Calculated properties

[rev-vdW-DF2] H4SnN2F2 (space group C2/m): calculated smallest direct gap = 3.074 eV
[r2SCAN] Pb1 S1 Sn1 Te1 (space group No. 160), (11-20) face, 11.0 Å film: surface energy = 0.3 J/m²
[PBEsol] Ge3 N8 Si3 (space group No. 6), neutral point defect V_{Si} (site 2 of 3), 28-atom cell, from the pure elements: defect formation energy = 11.8 eV
[SevenNet-0 (machine-learned potential)] D0a TaNi3, (100) face, 4.2 Å film: surface energy = 1.8 J/m²